When Na2 Ni2 Pa1 S4 (C2/m) is calculated with DFT (r2SCAN), the dNN(Ni–S) is 2.28 Å, the dNN(Pa–S) is 2.66 Å and the dNN(Na–S) is 2.88 Å.

When Sc5Al2As (I4/mcm) is calculated with DFT (r2SCAN), the dNN(Sc–Al) is 2.80 Å and the dNN(Sc–As) is 2.86 Å.

We ran DFT (r2SCAN) on Bi1 Cr1 Pd5 (P4/mmm) and found that its dNN(Cr–Pd) is 2.76 Å, its nearest-neighbour Pd–Pd distance is 2.76 Å and its dNN(Pd–Bi) is 2.77 Å.

We ran r2SCAN+rVV10 on C12H4Cl3O5S5 (P-1) and found that its dNN(C–H) is 1.08 Å, its dNN(C–O) is 1.21 Å, its nearest-neighbour C–C distance is 1.34 Å, its dNN(O–S) is 1.44 Å, its dNN(C–Cl) is 1.69 Å and its dNN(C–S) is 1.71 Å.

When C1 La6 Rh2 (P2_1/c) is calculated with DFT (r2SCAN), the dNN(La–C) is 2.58 Å and the dNN(La–Rh) is 2.73 Å.

We ran r2SCAN+U on O8 P2 V3 (P2_1/c) and found that its dNN(P–O) is 1.53 Å and its dNN(V–O) is 2.11 Å.

We ran DFT (r2SCAN) on Cr1 Rh2 Sn1 (P4/mmm) and found that its dNN(Rh–Cr) is 2.73 Å and its dNN(Rh–Sn) is 2.73 Å.

When ScCo3Al2 (P-3m1) is calculated with DFT (r2SCAN), the dNN(Co–Al) is 2.43 Å and the dNN(Sc–Co) is 2.54 Å.

We ran DFT (r2SCAN) on SrMg2Si2 (I4/mmm) and found that its nearest-neighbour Si–Si distance is 2.44 Å, its dNN(Mg–Si) is 2.74 Å and its dNN(Sr–Si) is 3.41 Å.

When Pd1 Sb1 Y1 (P6_3mc) is calculated with DFT (r2SCAN), the dNN(Pd–Sb) is 2.76 Å and the dNN(Y–Pd) is 2.91 Å.

We ran r2SCAN+rVV10 on As1 La4 Pt1 S2 (P2/m) and found that its dNN(La–Pt) is 2.98 Å, its dNN(La–S) is 2.98 Å and its dNN(La–As) is 3.01 Å.

We ran r2SCAN+rVV10 on C26H24Cl2N8NiO10S2 (P-1) and found that its dNN(O–H) is 0.98 Å, its dNN(C–H) is 1.08 Å, its dNN(C–N) is 1.31 Å, its dNN(O–Cl) is 1.44 Å, its dNN(C–S) is 1.71 Å and its dNN(Ni–O) is 2.06 Å.

We ran r2SCAN+U on Li4 O10 V5 (P1) and found that its dNN(V–O) is 1.75 Å and its dNN(Li–O) is 1.97 Å.

We ran DFT (r2SCAN) on Hf3 O4 Zr9 (R32) and found that its dNN(Hf–O) is 2.24 Å and its dNN(Zr–O) is 2.26 Å.

When PdAs (Pnma) is calculated with DFT (r2SCAN), the dNN(Pd–As) is 2.56 Å.

We ran r2SCAN+rVV10 on Br1 Cs4 I1 O1 (P2_1/m) and found that its dNN(Cs–O) is 2.56 Å, its dNN(Cs–Br) is 3.61 Å and its dNN(Cs–I) is 3.94 Å.